Computed values

We ran r2SCAN ΔSCF on r2SCAN+rVV10 geometries on a surface Al atom (bonded to 3 O, and to F of the adsorbate; 0.3 Å above the adsorbate-free surface's top heavy atom; Al-O 1.68 to 1.78 Å, Al-adsorbate F 1.89 Å) beside intact adsorbed SF4 on pristine (0001) facet of α-phase Al2O3 (surface coverage 0.73 nm⁻²) (remark: its lab check passed, but had no case like this; partly dissociated, with a bond stretched by over 18%; at best metastable, as a reacted form is lower) and found that its Al 2p3/2 core-level shift with respect to the substrate line is 0.76 eV, its initial-state component of the Al 2p3/2 binding energy shift with respect to the substrate line is 0.34 eV and its Al 2p3/2 XPS shift due to final-state effects, measured from the substrate's own peak is 0.42 eV.

When a gain peak (mostly the bend of NH bonded to two Si) in the infrared difference spectrum (after less before, reacting groups only, field normal to the surface, 20 cm-1 line width) of the step N-H* + HfBr4 → N-HfBr3* + HBr on β-Si3N4(0001) with surface densities of 6.0 nm⁻² for NH2 and 6.0 nm⁻² for NH (A_cell = 1.5 nm²) is calculated with r2SCAN+rVV10 (remark: not checked against measurements; the product may have lower forms), the IR band strength gained per cell, quoted for a single line with the same peak height is 12 km/mol.

When vacancy-mediated K diffusion in ditantalum nitride (Ta2N) (P-31m, No. 162) (on the Ta sublattice, in a pair with one Ta vacancy) is calculated with optB86b-vdW on r2SCAN geometries (remark: not checked against measurements; activation energies built on it missed their lab check), the migration barrier within the (001) plane is 4.95 eV, the Em (3D), upper bound is 5.20 eV and the maximum saddle-point energy of the dopant-moving jumps, with the lowest dopant–vacancy pair as zero is 4.36 eV.

When N on O's site in hexagonal La2O3 (P-3m1) (net spin 0 μB at charge +1 and 1 μB at charge 0, in a metastable form at charge +1) is calculated with HISS (remark: one charge is never the lowest (negative U); a lower electronic state was found), the mass-weighted lattice relaxation ΔQ between the +1 and 0 charge states is 2.95 amu^½ Å and the maximum atomic displacement between charge states +1 and 0 is 0.11 Å.

When a Lu-for-Hf substitution complexed with a W-for-Hf substitution in baddeleyite-type hafnium oxide (charge -1, spin 1, about C1 symmetry, nucleus: Lu with 7 O at 2.15 to 2.35 Å, part of the defect, 3.3 Å from the atom with the most spin) is calculated with DD-PBE0 on HSE06 geometries (remark: the isotropic part lacks core polarization), the isotropic ¹⁷⁵Lu hyperfine coupling a is 11.7 MHz and the anisotropic ¹⁷⁵Lu hyperfine constant b (A∥ = a + 2b) is 0.61 MHz.

We ran rev-vdW-DF2 on the band of the wag of BH2 bonded to Ge (one mode per cell) at the reacting site after the step BH3(g) → BH2* + H* (at two bonded surface atoms (bare Ge and bare Ge)) on otherwise H-covered Si(110) (1.3 nm² cell) (remark: not checked against measurements; the product may have lower forms) and found that its infrared band strength per cell for out-of-plane polarisation is 2.4 km/mol.

When the band of the symmetric C-H stretch of CH2 bonded to C and Mo (one mode per cell) at the reacting site after the step O-MoCl4* + AlEt3 → O-MoEtCl3* + AlEt2Cl (earlier: MoCl5 binds at O-H and loses Cl as HCl) on hydroxylated (101) face of α-cristobalite SiO2 with 4.9 OH nm⁻² present as single silanols (A_cell = 1.6 nm²) is calculated with rev-vdW-DF2 (remark: not checked against measurements; the product may have lower forms), the infrared band strength per cell for out-of-plane polarisation is 1.3 km/mol.

When polar orthorhombic (Pca21) HfO2 with La on 6.25% of the cation sites and compensating vacancies on 1.56% of the O sites ((111) film at -1% biaxial strain, one quasi-random Hf30La2O63 cell, lowest unconstrained path found for polarization reversal in 32 formula units) is calculated with HSE06 on r2SCAN+rVV10 geometries (remark: not checked against measurements), the energy barrier for polarization reversal is 43.2 meV per formula unit.

We ran HSE on Sc/V co-doped tetragonal HfO2 (P42/nmc) with 3.12% Sc and 3.12% V on the cation sites (stress-free, Hf30ScVO64 SQS supercell, one configuration) (remark: the same calculation in r2SCAN+rVV10 missed its lab check; the tetragonal cell is distorted, and is tetragonal only on average; the cell is held, and may deform if free; linear only in small fields; functionals disagree widely) and found that its one third of the trace of the static dielectric tensor at fixed strain is 28.2, its lowest principal static dielectric constant at constant strain is 18.5, its intermediate principal value of the clamped static dielectric tensor is 31.2 and its highest principal static relative permittivity at constant strain is 34.7.

We ran a mean-field microkinetic model on optB88-vdW//rev-vdW-DF2 (worse than guessing on published processes) on the thermal ALD recipe for Ni2Al3 on aluminum-terminated Ni2Al3(10-11) with Ni(iPr-amd)2 dosed before Al(C2H5)3 (doses: 10 Pa for 2 s then 100 Pa for 10 s, with 5 s purges, iPr-amd: N,N'-diisopropylacetamidinate) (remark: this model missed its lab check; the precursor already loosens a ligand as it lands; the model has no sink for the precursor's carbon, so any that stays limits growth; saturation is unsure, as dense layers rebuild the surface; growth, with solid C favoured; the co-reactant alone keeps depositing its own metal) and found that its net Al atom uptake per ALD cycle at 200 °C is 0.34 atoms/nm² and its net Ni atom uptake per ALD cycle at 200 °C is 0.30 atoms/nm².

We ran transition-state theory with Eckart tunneling on r2SCAN-D4//ωB97X-D3(BJ) on the gas-phase protolysis Ti(N(CH3)2)3Cp + HI → Ti(N(CH3)2)3I + CpH (remark: the same calculation in ωB97M-V missed its lab check on rates; a far lower saddle may exist) and found that its log10(k∞/cm³ molecule⁻¹ s⁻¹) at 100 °C is -24.8, its log10(k∞/cm³ molecule⁻¹ s⁻¹) at 200 °C is -22.5, its log10(k∞/cm³ molecule⁻¹ s⁻¹) at 300 °C is -21.0 and its log10(k∞/cm³ molecule⁻¹ s⁻¹) at 400 °C is -20.0.

We ran r2SCAN+rVV10 on an isolated slab with 6 metal-atom layers built from bulk P21/c Hf0.5Zr0.5O2 in the (111) orientation (Hf and Zr in alternate planes, bare, doped with 2 N for O and 1 O vacancy per 49 Å² cell, dopants in the middle layers) (remark: not checked against measurements) and found that its mean cation coordination number of N is 4, its average N–ligand distance in the first coordination shell is 2.155 Å, its average Bader charge on the nitrogen atoms is -1.71 e, its shortest distance from O vacancy to N is 2.23 Å, its shortest N–N distance is 3.80 Å and its average change in bond vectors far from the dopants is 0.04 Å.

We ran HSE06+D3(BJ) on a molybdenum vacancy close to the a-HfO2/ML-MoS2 interface (z = 3.0 Å into the ML MoS2 from interface 1, site with 6 S nearest neighbours) (remark: one site in one model; the carrier is trapped on other atoms nearby; this method missed its lab check) and found that its isotropic hyperfine coupling constant A_iso of the 95Mo nucleus with the most spin density, charge state -1 is 50.1 MHz.

We ran RPBE on C grain boundary diffusion along the Σ9 (114)[1-10] symmetric tilt boundary in fcc Ir (remark: the same calculation in r2SCAN missed its lab check) and found that its energy change on segregation from the lowest-energy site in bulk Ir (negative if energetically favourable) is -1.56 eV.

When a Ge-for-Al substitution complexed with a Mg-for-Al substitution in aluminum nitride (AlN) (charge +1, spin 1/2, about Cs symmetry, nucleus: Mg with 4 N at 1.99 to 2.20 Å, part of the defect, 2.2 Å from the atom with the most spin) is calculated with PBEsol on HSE06 geometries, the e²qQ/h for ²⁵Mg is 15.2 MHz and the local spin population from Voronoi analysis is 0.020 electrons.

We ran RPBE on rescaled r2SCAN geometries (VASP) on Y solute atom at an Au lattice site, coherent TB on (111), in gold (Au) (Fm-3m, No. 225) (remark: not checked against measurements) and found that its segregation energy at the site closest to the fault plane (negative = bound) is -0.010 eV and its minimum segregation energy among sites near the fault, negative if attractive is -0.022 eV.

We ran r2SCAN+rVV10 on rescaled rev-vdW-DF2 geometries on substitutional Mo at the Ti site 0.8 Å below the Si/Ti-terminated TiSi(210) surface (b < c < a setting) (remark: the same calculation in rev-vdW-DF2 missed its lab check on pure metals) and found that its E_f(Mo_Ti) with respect to solid Mo and Ti is 0.78 eV and its segregation energy relative to the equivalent site 5.1 Å below the surface (negative if this site is favored) is -0.19 eV.

We ran HSE on O-deficient site (V_O) with added H close to the a-SiO2/a-InGaZnO4 interface (d_int = 3.1 Å (in a-InGaZnO4, from interface #2)) (remark: one site in one model; a lower structure may be missing; the passivant doesn't stay bonded at the defect; an unsure charge correction; its depth differs with its charge; not checked against measurements) and found that its EB, positive when bound, relative to interstitial H 6.0 Å deep in amorphous InGaZnO4, EF = E_VBM of amorphous InGaZnO4 is -0.32 eV and its hydrogen binding energy with respect to interstitial H 6.0 Å into amorphous InGaZnO4 (positive = bound), Fermi level in the middle of the amorphous InGaZnO4 band gap is -0.32 eV.

When one adsorbed Sb atom on an Fe(100) substrate is calculated with RPBE, the shortest interatomic distance to Fe at the equilibrium adsorption site (lowest in energy) is 2.67 Å, the zad − z_top(clean) at the lowest-energy site is 1.60 Å, the Bader charge in the ground-state adsorption site is -0.41 e and the magnitude of the adatom's Hirshfeld magnetic moment (spin only) at the lowest-energy site is 0.01 Bohr magnetons.

We ran ωB97M-V//ωB97X-D3(BJ) on the exchange reaction PtCl2(CO)2(g) + GeH4(g) → PtHCl(CO)2(g) + GeH3Cl(g) and found that its Eckart tunnelling correction κ for the highest-energy TS at 100 °C is 1, its Eckart tunnelling correction κ for the highest-energy TS at 200 °C is 1, its Eckart tunnelling correction κ for the highest-energy TS at 300 °C is 1 and its Eckart tunnelling correction κ for the highest-energy TS at 400 °C is 1.

When the gas-phase proton-transfer reaction GeH4 + CH3CH2OH → GeH3OCH2CH3 + H2 is calculated with ωB97X-D3(BJ), the reaction entropy ΔSr (298 K, 1 bar) is -21.4 J/(mol K) and the zero-point vibrational energy contribution to the heat of reaction is -15.7 kJ mol⁻¹.

We ran r2SCAN+rVV10 on OH adsorbed on hydroxylated monoclinic ZrO2(-111), with 2.3 terminal OH, 2.3 bridging OH and 2.3 H2O per nm² (associative (non-dissociative) adsorption at 0.75 nm⁻²) (remark: not checked against measurements) and found that its E_ads (negative for stable adsorption) is -1.37 eV.

When an added Co atom in a-Hf2Si2O5N2 (in the +3 charge state, mean over the most stable site of each cell) is calculated with r²SCAN (remark: a learned potential made the glass; charge or spin leaves the guest in some cells), the q_Bader(Co) is 1.37 e and the total spin moment M_tot is 1 Bohr magnetons.

We ran GGA-PBEsol on Ta at the Σ13 (510)[001] symmetric tilt grain boundary in fcc Cu (1.02 solute atoms per nm²) (remark: the same calculation in r2SCAN missed its lab check) and found that its solute segregation energy from its most stable site in bulk Cu to the most favourable segregation site (negative for exothermic segregation) is -1.09 eV.